Simulation summary

According to DFT (LDA), MnFe$_2$Al (space group R-3m, No. 166) has a lattice constant a of 3.924 angstrom and a c of 9.575 angstrom. According to DFT-PBEsol, substitutional Sb on the Ge site (SbGe) in ordered Sn$_{0.5}$Ge$_{0.25}$Si$_{0.25}$ (space group Pmm2, No. 25) (25% Sb doping) has a lattice constant a of 4.388 angstrom, a unit-cell parameter b of 4.300 angstrom, a c of 6.058 angstrom, an avg. dopant–NN distance (4 neighbors) of 2.748 angstrom and a change in cell volume per atom of 3.555 %.